Computed values

Crystal & Symmetry & Theory & Result \\
\hline
Zn4S3Te & I-42m & DFT-PBEsol & C33 94.55 GPa; C44 43.03 GPa; highest zone-center phonon frequency of the computed cell 313.4 cm⁻¹; ν (Hill average) 0.305; polycrystalline P-wave velocity 4.830 km s⁻¹; transverse wave speed cT in a polycrystalline solid 2.560 km s⁻¹ \\
ZrCuIn & P63mc & DFT-PBEsol & C33 158.2 GPa; C44 81.18 GPa; ν (Hill average) 0.261; polycrystalline P-wave velocity 4.977 km s⁻¹; transverse wave speed cT in a polycrystalline solid 2.833 km s⁻¹; elastic Debye temperature θD 354.6 K \\
Zr2HfC2N & P-3m1 & DFT-PBEsol & C33 483.1 GPa; C44 199.8 GPa; ħω_p (directional average) 5.305 eV; basal-plane Drude plasma energy ħω_p 5.660 eV; Drude ħω_p (c-axis component) 4.511 eV; product of resistivity and electron mean free path, averaged over directions 15.30 10⁻¹⁶ Ω m² \\
Cl8Hf3Zr & R3m & BEEF-vdW & C33 30.60 GPa; C44 4.41 GPa; highest zone-center phonon frequency of the computed cell 315.6 cm⁻¹; energy of mixing ΔE_mix (reference states: ZrCl2 and HfCl2, both in space group R3m) -0.144 meV/atom; ν (Hill average) 0.258 \\
MnRuAl & P4/nmm & DFT-PBEsol & C33 296.2 GPa; C44 193.2 GPa; ν (Hill average) 0.266; polycrystalline P-wave velocity 7.069 km s⁻¹; transverse wave speed cT in a polycrystalline solid 3.989 km s⁻¹; elastic Debye temperature θD 572.9 K \\
CMoSe2Ta & P3m1 & rVV10 & C33 74.15 GPa; C44 20.10 GPa; ν (Hill average) 0.256 \\
Cu3PtRh2 & P3m1 & DFT-PBEsol & C33 359.5 GPa; C44 75.73 GPa; ħω_p (directional average) 5.730 eV; basal-plane Drude plasma energy ħω_p 6.280 eV; Drude ħω_p (c-axis component) 4.429 eV; product of resistivity and electron mean free path, averaged over directions 6.557 10⁻¹⁶ Ω m² \\
CaRu2Zr2 & I4/mmm & DFT-PBEsol & C33 166.3 GPa; C44 8.94 GPa; ν (Hill average) 0.412; polycrystalline P-wave velocity 4.580 km s⁻¹; transverse wave speed cT in a polycrystalline solid 1.773 km s⁻¹; elastic Debye temperature θD 215.5 K \\